Computed values

r²SCAN gives BaSnO3 (Pnma) a n(Ba 5p) per atom summed over filled states of 6.0, a Ba 5p-band center vs. VBM (occupied states) of -9.96 eV, a n(Sn 5s) per atom summed over filled states of 0.8, a Sn 5s-band center vs. VBM (occupied states) of -6.14 eV, a n(Sn 5p) per atom summed over filled states of 1.0 and a Sn 5p-band center vs. VBM (occupied states) of -2.88 eV.
r²SCAN gives hexagonal Ga2Au2HfBa (P-6m2, No. 187) a reflectance at 450 nm of 46 %, a reflectance at 550 nm of 44 %, a reflectance at 633 nm of 48 % and a reflectance at 650 nm of 50 %.
r2SCAN+U+rVV10 gives K3Na3CuBr8 (C2/m) an E_f of -1.6 eV/atom.
r²SCAN gives the Mössbauer signal from 151Eu nuclei in orthorhombic NiEuB3O7 (Cmme, No. 67) a δ(Eu) relative to EuF3 of -4.3 mm/s.